Simulation summary

We ran DFT-r2SCAN on an O atom (bonded to 2 In and 2 Ga; 2.81 Å from the defect) at an O vacancy holding two H (charge +2; as one H on metal and a hydroxyl; the missing O was bonded to 1 In and 2 Ga; nearest metals Ga at 1.6 Å, In at 2.1 Å, Ga at 2.7 Å, Ga at 3.0 Å and In at 3.2 Å) in amorphous In-Ga-O with In:Ga = 1:1 (remark: such values missed their lab check; a learned potential made the glass) and found that its ¹⁷O QCC (C_Q) is -3.28 MHz and its η (EFG) is 0.66.
We ran B2GP-PLYP-D3(BJ)//ωB97X-D3(BJ) on electron-impact dissociative attachment of H$_{2}$NO gas forming NH$_{2}$ and O⁻ (remark: not checked against measurements) and found that its thermochemical threshold at 0 K is 2.33 eV.